At the HSE06 hybrid DFT level, BaSrCu4O4 (space group I-4m2) shows a computed least direct gap of 2.95 eV.
At the r2SCAN meta-GGA level, Bi3Ir2NiZr3 (space group No. 44) shows a density of 11.38 g/cm³, a cohesive energy of 5.38 eV/atom and a states at Fermi level of 0.466 per eV per atom.
At the r2SCAN meta-GGA level, Y2InH2 (space group I4/mmm) shows a formation energy of -0.8 eV/atom.
According to r2SCAN+rVV10, KLiBeF4 (space group R3) (remark: without LO-TO splitting) has a highest zone-center phonon frequency of 841 cm-1.
At the r2SCAN+rVV10 level, CsKCdPb (space group P21/m) shows a formation energy of -0.3 eV/atom.
According to r2SCAN meta-GGA, H2TcZr2 (space group No. 139) has a formation energy of -0.5 eV/atom.
According to r2SCAN meta-GGA, C15 HfZn2 has a largest atomic moment of 0.61 μB, a magnetisation of 0.25 T, a size of the spin polarisation at Fermi level of 5 % and a lead of parallel spins over the best other order of 40 meV per magnetic atom.
At the r2SCAN meta-GGA level, AuO2Sc (space group No. 166) shows a density of 8.24 g/cm³, an energy above competing phases of 13 meV/atom and a cohesive energy of 5.71 eV/atom.